Computed values

- TiAl in P4/mmm, free-standing [100] nanowire (d = 0.56 nm), indices of the four-atom cell, 6 atoms per repeat, as Al3Ti3: PBEsol on rescaled r2SCAN geometries (remark: not checked against measurements) excess energy over the bulk crystal (0 K) 1.698 eV/atom, excess energy per nominal surface area (0 K) 2.38 J/m²